At the r2SCAN level, yttrium manganese gallium germanide (Y$_{3}$MnGa$_{3}$Ge$_{2}$) (P$\bar{6}$2m, no. 189) shows a zz component of the Ga electric-field-gradient tensor in its principal axis system of -7.50 ×10²¹ V/m², a Ga-site field-gradient asymmetry parameter of 0.18, a Ga quadrupolar coupling constant C$_{Q}$ (absolute value) of 31.0 MHz, a frequency of the uppermost Ga NQR line of 15.6 MHz, a zz component of the Ge electric-field-gradient tensor in its principal axis system of -11.4 ×10²¹ V/m² and a Ge-site field-gradient asymmetry parameter of 0.00. At the r2SCAN level, intermetallic Ti$_{3}$Ga$_{4}$ (I4/mmm, no. 139) shows a zz component of the Ga electric-field-gradient tensor in its principal axis system of -7.54 ×10²¹ V/m², a Ga-site field-gradient asymmetry parameter of 0.37, a Ga quadrupolar coupling constant C$_{Q}$ (absolute value) of 31.2 MHz and a frequency of the uppermost Ga NQR line of 15.9 MHz. At the r2SCAN level, gallium titanium vanadium selenide (GaTi$_{2}$V$_{2}$Se$_{8}$) (Imm2, no. 44) shows a zz component of the Ga electric-field-gradient tensor in its principal axis system of 1.25 ×10²¹ V/m², a Ga-site field-gradient asymmetry parameter of 0.82, a Ga quadrupolar coupling constant C$_{Q}$ (absolute value) of 5.16 MHz, a frequency of the uppermost Ga NQR line of 2.85 MHz, a zz component of the Ti electric-field-gradient tensor in its principal axis system of -1.97 ×10²¹ V/m² and a Ti-site field-gradient asymmetry parameter of 0.31. At the r2SCAN level, intermetallic NdMg$_{2}$Ni$_{9}$ (R$\bar{3}$m, no. 166) shows a zz component of the Mg electric-field-gradient tensor in its principal axis system of 0.05 ×10²¹ V/m², a Mg-site field-gradient asymmetry parameter of 0.00, a Mg quadrupolar coupling constant C$_{Q}$ (absolute value) of 0.238 MHz and a frequency of the uppermost Mg NQR line of 0.071 MHz. According to r2SCAN, Ag3 P1 S3 (P2$_{1}$/c, no. 14) has a zz component of the P electric-field-gradient tensor in its principal axis system of -11.0 ×10²¹ V/m² and a P-site field-gradient asymmetry parameter of 0.13. According to r2SCAN, intermetallic TiRuRh$_{2}$ (P4/mmm, no. 123) has a zz component of the Ti electric-field-gradient tensor in its principal axis system of 0.39 ×10²¹ V/m², a Ti-site field-gradient asymmetry parameter of 0.00, a Ti quadrupolar coupling constant C$_{Q}$ (absolute value) of 2.30 MHz, a frequency of the uppermost Ti NQR line of 0.494 MHz, a zz component of the Ru electric-field-gradient tensor in its principal axis system of -0.43 ×10²¹ V/m² and a Ru-site field-gradient asymmetry parameter of 0.00. At the r2SCAN level, intermetallic BaCaGa (P4/nmm, no. 129) shows a zz component of the Ba electric-field-gradient tensor in its principal axis system of 1.84 ×10²¹ V/m², a Ba-site field-gradient asymmetry parameter of 0.00, a Ba quadrupolar coupling constant C$_{Q}$ (absolute value) of 10.5 MHz, a frequency of the uppermost Ba NQR line of 5.25 MHz, a zz component of the Ca electric-field-gradient tensor in its principal axis system of 0.45 ×10²¹ V/m² and a Ca-site field-gradient asymmetry parameter of 0.00. At the r²SCAN+rVV10 level, barium silver bromide (Ba$_{2}$Ag$_{2}$Br) (R$\bar{3}$m, no. 166) shows a zz component of the Ba electric-field-gradient tensor in its principal axis system of -1.25 ×10²¹ V/m², a Ba-site field-gradient asymmetry parameter of 0.00, a Ba quadrupolar coupling constant C$_{Q}$ (absolute value) of 7.15 MHz, a frequency of the uppermost Ba NQR line of 3.58 MHz, a zz component of the Ag electric-field-gradient tensor in its principal axis system of 6.40 ×10²¹ V/m² and an Ag-site field-gradient asymmetry parameter of 0.00. At the r2SCAN level, lanthanum iron carbide (La$_{2}$Fe$_{17}$C$_{2}$) (C2/m, no. 12) shows a zz component of the La electric-field-gradient tensor in its principal axis system of -12.3 ×10²¹ V/m², a La-site field-gradient asymmetry parameter of 0.58, a La quadrupolar coupling constant C$_{Q}$ (absolute value) of 61.5 MHz, a frequency of the uppermost La NQR line of 12.7 MHz, a zz component of the C electric-field-gradient tensor in its principal axis system of 1.56 ×10²¹ V/m² and a C-site field-gradient asymmetry parameter of 0.18. At the r2SCAN level, intermetallic La$_{2}$Pd$_{3}$InAl$_{4}$ (P$\bar{4}$m2, no. 115) shows a zz component of the La electric-field-gradient tensor in its principal axis system of 6.74 ×10²¹ V/m², a La-site field-gradient asymmetry parameter of 0.36, a La quadrupolar coupling constant C$_{Q}$ (absolute value) of 33.6 MHz, a frequency of the uppermost La NQR line of 7.10 MHz, a zz component of the In electric-field-gradient tensor in its principal axis system of -10.3 ×10²¹ V/m² and an In-site field-gradient asymmetry parameter of 0.00. According to r2SCAN, intermetallic Ca$_{2}$Cu (C2/m, no. 12) has a zz component of the Cu electric-field-gradient tensor in its principal axis system of -2.22 ×10²¹ V/m², a Cu-site field-gradient asymmetry parameter of 0.94, a Cu quadrupolar coupling constant C$_{Q}$ (absolute value) of 11.8 MHz and a frequency of the uppermost Cu NQR line of 6.73 MHz. According to r2SCAN, LaZn3In (Cmme) has a zz component of the La electric-field-gradient tensor in its principal axis system of 6.08 ×10²¹ V/m², a La-site field-gradient asymmetry parameter of 0.03, a La quadrupolar coupling constant C$_{Q}$ (absolute value) of 30.3 MHz, a frequency of the uppermost La NQR line of 6.49 MHz, a zz component of the In electric-field-gradient tensor in its principal axis system of -10.5 ×10²¹ V/m² and an In-site field-gradient asymmetry parameter of 0.31. At the r2SCAN level, C3 Hf4 N1 (R$\bar{3}$m, no. 166) shows a zz component of the N electric-field-gradient tensor in its principal axis system of -0.96 ×10²¹ V/m², a N-site field-gradient asymmetry parameter of 0.00, a N quadrupolar coupling constant C$_{Q}$ (absolute value) of 0.476 MHz and a frequency of the uppermost N NQR line of 0.357 MHz. At the r2SCAN level, intermetallic U$_{2}$Mo (Fmmm, no. 69) shows a zz component of the Mo electric-field-gradient tensor in its principal axis system of 7.31 ×10²¹ V/m², a Mo-site field-gradient asymmetry parameter of 0.17, a Mo quadrupolar coupling constant C$_{Q}$ (absolute value) of 3.89 MHz and a frequency of the uppermost Mo NQR line of 1.16 MHz. According to r2SCAN, C1 Sb2 Sc6 (Fm$\bar{3}$m, no. 225) has a zz component of the Sc electric-field-gradient tensor in its principal axis system of -8.36 ×10²¹ V/m², a Sc-site field-gradient asymmetry parameter of 0.00, a Sc quadrupolar coupling constant C$_{Q}$ (absolute value) of 44.5 MHz, a frequency of the uppermost Sc NQR line of 9.53 MHz, a zz component of the C electric-field-gradient tensor in its principal axis system of 0.00 ×10²¹ V/m² and a zz component of the Sb electric-field-gradient tensor in its principal axis system of 0.00 ×10²¹ V/m². At the r2SCAN level, SrCa2Ag (P4/mmm) shows a zz component of the Sr electric-field-gradient tensor in its principal axis system of -3.32 ×10²¹ V/m², a Sr-site field-gradient asymmetry parameter of 0.00, a Sr quadrupolar coupling constant C$_{Q}$ (absolute value) of 24.5 MHz, a frequency of the uppermost Sr NQR line of 4.08 MHz, a zz component of the Ca electric-field-gradient tensor in its principal axis system of 0.23 ×10²¹ V/m² and a Ca-site field-gradient asymmetry parameter of 0.00. At the r2SCAN level, Sc5Ni2RhIn2 (P4/mbm) shows a zz component of the In electric-field-gradient tensor in its principal axis system of -5.12 ×10²¹ V/m², an In-site field-gradient asymmetry parameter of 0.51, an In quadrupolar coupling constant C$_{Q}$ (absolute value) of 95.7 MHz and a frequency of the uppermost In NQR line of 15.6 MHz. According to r2SCAN, intermetallic NiCu$_{2}$Zn$_{5}$ (I4/mmm, no. 139) has a zz component of the Ni electric-field-gradient tensor in its principal axis system of 0.28 ×10²¹ V/m², a Ni-site field-gradient asymmetry parameter of 0.00, a Ni quadrupolar coupling constant C$_{Q}$ (absolute value) of 1.09 MHz, a frequency of the uppermost Ni NQR line of 0.547 MHz, a zz component of the Cu electric-field-gradient tensor in its principal axis system of 1.79 ×10²¹ V/m² and a Cu-site field-gradient asymmetry parameter of 0.00. According to r²SCAN+rVV10, C$_{7}$H$_{12}$Li$_{2}$O$_{11}$S (P$\bar{1}$, no. 2) has a zz component of the S electric-field-gradient tensor in its principal axis system of -1.84 ×10²¹ V/m², a S-site field-gradient asymmetry parameter of 0.54, a S quadrupolar coupling constant C$_{Q}$ (absolute value) of 3.09 MHz and a frequency of the uppermost S NQR line of 1.62 MHz. According to r2SCAN, intermetallic NiRh$_{2}$Ir$_{2}$ (Immm, no. 71) has a zz component of the Ni electric-field-gradient tensor in its principal axis system of -2.11 ×10²¹ V/m², a Ni-site field-gradient asymmetry parameter of 0.79, a Ni quadrupolar coupling constant C$_{Q}$ (absolute value) of 8.25 MHz, a frequency of the uppermost Ni NQR line of 4.54 MHz, a zz component of the Rh electric-field-gradient tensor in its principal axis system of 2.64 ×10²¹ V/m² and a Rh-site field-gradient asymmetry parameter of 0.25. According to r2SCAN, La3Co2Al3 (C2/m) has a zz component of the Co electric-field-gradient tensor in its principal axis system of 10.9 ×10²¹ V/m², a Co-site field-gradient asymmetry parameter of 0.16, a Co quadrupolar coupling constant C$_{Q}$ (absolute value) of 111 MHz and a frequency of the uppermost Co NQR line of 23.6 MHz. According to r2SCAN, intermetallic ScAgIn (P$\bar{6}$m2, no. 187) has a zz component of the Sc electric-field-gradient tensor in its principal axis system of -2.93 ×10²¹ V/m², a Sc-site field-gradient asymmetry parameter of 0.00, a Sc quadrupolar coupling constant C$_{Q}$ (absolute value) of 15.6 MHz, a frequency of the uppermost Sc NQR line of 3.34 MHz, a zz component of the Ag electric-field-gradient tensor in its principal axis system of 11.7 ×10²¹ V/m² and an Ag-site field-gradient asymmetry parameter of 0.00. At the r²SCAN+rVV10 level, Rb3AcPu2S6 (C2/m) shows a zz component of the Ac electric-field-gradient tensor in its principal axis system of 20.5 ×10²¹ V/m² and an Ac-site field-gradient asymmetry parameter of 0.01. At the r2SCAN level, SrMgPd2Ga4 (R-3m) shows a zz component of the Sr electric-field-gradient tensor in its principal axis system of 0.92 ×10²¹ V/m², a Sr-site field-gradient asymmetry parameter of 0.00, a Sr quadrupolar coupling constant C$_{Q}$ (absolute value) of 6.77 MHz, a frequency of the uppermost Sr NQR line of 1.13 MHz, a zz component of the Mg electric-field-gradient tensor in its principal axis system of -0.39 ×10²¹ V/m² and a Mg-site field-gradient asymmetry parameter of 0.00.